DFT results

Task: estimate the ωB97M-V/C-PCM//B3LYP-D4 result for the aqueous cleavage of the Si-Si bond of Si(SiH3)(OH)2-SiH3 (a cluster model of silicon) by water (helped by ethylenediamine) (3 further explicit waters, etchant at 1 mol/L, an alternative to the lowest path found, associative path) (remark: this method missed its lab check).
Answer: Gibbs energy barrier at 25 °C (largest rise from the reactants or any minimum reached first) 64.5 kJ/mol

Q: What does PBE0-D3(BJ)/SMD//B3LYP-D4 give for the aqueous cleavage of the Ge-Si bond of GeH(GeH3)(SiH3)-SiH3 (a cluster model of SiGe) by OH⁻ (3 further explicit waters, etchant at 1 mol/L, direct path with no adduct) (remark: this method missed its lab check; ωB97M-V's barriers for Ge and SiGe are far above those from measured etch rates)?
A: The Gibbs energy barrier at 25 °C (largest rise from the reactants or any minimum reached first) is 132.1 kJ/mol and the log10 of the Eyring rate per bond in s⁻¹ (25 °C, 1 mol/L of etchant) is -10.3.

Q: What does ωB97M-V/SMD//B3LYP-D4 give for the aqueous cleavage of the P-O bond of PO(OH)2-OSi(OH)3 (a cluster model of phosphosilicate glass) by OH⁻ (3 further explicit waters, etchant at 1 mol/L, an alternative to the lowest path found, dissociative path) (remark: this method missed its lab check; rough, as a constrained structure stands in for a saddle)?
A: The Gibbs energy barrier at 25 °C (largest rise from the reactants or any minimum reached first) is 137.9 kJ/mol.

Task: estimate the PBE0-D3(BJ)/SMD//B3LYP-D4 result for the cleavage of the Si–O bond by aqueous F⁻ in the Si(OSiH3)(OH)2-OSiH3 cluster model of SiO2 (associative pathway, 3 additional explicit waters, etchant concentration 1 mol/L) (remark: this method missed its lab check).
Answer: Gibbs energy barrier at 25 °C (largest rise from the reactants or any minimum reached first) 67.0 kJ/mol and log10 of the Eyring rate per bond in s⁻¹ (25 °C, 1 mol/L of etchant) 1.1

Task: estimate the PBE0-D3(BJ)/SMD//B3LYP-D4 result for the attack of HF2⁻, accompanied by NH4⁺, that cleaves the Ge–O bond of Ge(OH)3-OGe(OH)3 (a molecular model of GeO2) in water (associative route in 1 M pre-associated etchant with 3 extra explicit solvent waters) (remark: this method missed its lab check).
Answer: Gibbs energy barrier at 25 °C (largest rise from the reactants or any minimum reached first) 22.0 kJ/mol and log10 of the Eyring rate per bond in s⁻¹ (25 °C, 1 mol/L of preassociated etchant) 8.9

Q: What does ωB97M-V/C-PCM//B3LYP-D4 give for hydrolysis of the Si–Si bond in the SiGe cluster model SiH2(OH)-Si(SiH3)(GeH3)2 in aqueous solution (neat H₂O, 3 added explicit H₂O, associative route other than the lowest-lying one located) (remark: this method missed its lab check)?
A: The Gibbs energy barrier at 25 °C (largest rise from the reactants or any minimum reached first) is 98.6 kJ/mol.

Task: estimate the DLPNO-CCSD(T)/CBS//B3LYP-D4 plus ωB97M-V/SMD solvation result for the silicon nitride wet-etch step in which H2O cleaves the Si-N bond of the model cluster Si(NH2)(OH)2-NH2 in aqueous solution (extra explicit H2O: 3, medium: pure water, mechanism: associative) (remark: this method missed its lab check; ωB97M-V's Si-N barriers are far below those from measured etch rates).
Answer: Gibbs energy barrier at 25 °C (largest rise from the reactants or any minimum reached first) 65.1 kJ/mol and log10 of the Eyring rate per bond in s⁻¹ (25 °C, in pure water) 1.4

Q: What does LC-ωPBE-D3(BJ)/SMD//B3LYP-D4 give for the breaking of the Ge-Si bond in a cluster model of SiGe, Ge(SiH3)2(OH)-SiH3, on reaction with HF2⁻ in the aqueous phase (3 more waters included explicitly, 1 mol dm⁻³ etchant, proceeds directly with no adduct) (remark: this method missed its lab check; a structure keeps a stray imaginary mode; ωB97M-V's barriers for Ge and SiGe are far above those from measured etch rates)?
A: The Gibbs energy barrier at 25 °C (largest rise from the reactants or any minimum reached first) is 163.2 kJ/mol and the log10 of the Eyring rate per bond in s⁻¹ (25 °C, 1 mol/L of etchant) is -15.8.

Q: What does LC-ωPBE-D3(BJ)/SMD//B3LYP-D4 give for Si(OH)2F-H oxidation at the Si-H bond (oxidant: AcOOH, solvent: water) (3 extra explicit H2O, [etchant] = 1 M, multistep oxidation, not the lowest path found) (remark: this method missed its lab check)?
A: The Gibbs energy barrier at 25 °C (largest rise from the reactants or any minimum reached first) is 121.5 kJ/mol.

Q: What does LC-ωPBE-D3(BJ)/SMD//B3LYP-D4 give for Si–Si bond oxidation by H2O2 in water at a SiF2-Si edge site of the H-capped Si10 cage cluster modeling Si(100) (3 extra explicit H2O, [etchant] = 1 M, multistep oxidation pathway) (remark: this method missed its lab check)?
A: The Gibbs energy barrier at 25 °C (largest rise from the reactants or any minimum reached first) is 74.7 kJ/mol and the log10 of the Eyring rate per bond in s⁻¹ (25 °C, 1 mol/L of etchant) is -0.3.

Task: estimate the r2SCAN-D4/SMD//B3LYP-D4 result for the cleavage of the Si–O bond by HF in water for the Si(OSiH3)3-OSiH3 cluster model of SiO2 (associative pathway, 3 additional explicit waters, etchant concentration 1 mol/L) (remark: this method missed its lab check).
Answer: Gibbs energy barrier at 25 °C (largest rise from the reactants or any minimum reached first) 60.2 kJ/mol and log10 of the Eyring rate per bond in s⁻¹ (25 °C, 1 mol/L of etchant) 2.3

Q: What does ωB97M-V/C-PCM//B3LYP-D4 give for Si-H scission by OH⁻ (aq., Si(GeH3)F2-H cluster for SiGe) (3 added explicit waters, c(etchant) = 1 mol/L, associative path instead of the lowest path located) (remark: this method missed its lab check; rough, as a constrained structure stands in for a saddle)?
A: The Gibbs energy barrier at 25 °C (largest rise from the reactants or any minimum reached first) is 83.9 kJ/mol.